{"compound": "SrTaSbO6", "space_group": "P312", "method": "PBEsol", "me* [m₀]": 0.55}
{"compound": "monoclinic benzene (C6H6)", "space_group": "P21/c", "system": "+3% biaxial strain in the (001) plane, other dimensions held", "method": "PBEsol+D3(BJ)", "me* [m₀]": 1.67}
{"compound": "Ga2MgSe4", "space_group": "P-42m, no. 111", "system": "lattice parameters set to MgIn2Se4 values", "method": "r2SCAN", "me* [m₀]": 0.16}
{"compound": "BiOI", "system": "two-dimensional structure, biaxial strain ε∥ = +2.25%", "method": "WC", "me* [m₀]": 0.17}
{"compound": "SnHg3S4", "space_group": "P-43m", "system": "-1% biaxial strain in the (001) plane", "method": "v2-sregTM", "me* [m₀]": 0.31}
{"compound": "hexagonal NiSrO3", "system": "under an applied pressure of 9 GPa", "method": "r2SCAN+rVV10", "me* [m₀]": 1.20}
{"compound": "MoWS3Te", "system": "two-dimensional structure, biaxial strain ε∥ = +1.6%", "method": "optB88-vdW", "me* [m₀]": 0.40}
{"compound": "MgPb4S3Se2", "space_group": "I4mm, no. 107", "method": "PBEsol", "me* [m₀]": 0.25}
{"compound": "GaInSSe", "space_group": "Pmn21, no. 31", "system": "-1% isotropic strain within the (001) plane", "method": "GLLB-SC", "me* [m₀]": 0.39}
{"compound": "SiO2", "space_group": "P212121, no. 19", "system": "+0.5% isotropic strain within the (001) plane", "method": "r2SCAN", "me* [m₀]": 0.54, "experiment": "SiO2 (amorphous): electron mass = 0.5 m_e (film, tunnelling effective mass, thermally grown thin oxide, Fowler-Nordheim tunnelling)"}
{"compound": "GeS2", "space_group": "I-42d, no. 122", "method": "LDA", "remark": "doubtful: it relaxed to a cell whose proportions differ from the given one's by over 8%", "me* [m₀]": 0.65}
{"compound": "BiMoN3", "space_group": "Ama2", "system": "+2% uniaxial strain along [100], other dimensions held", "method": "r2SCAN", "me* [m₀]": 0.40}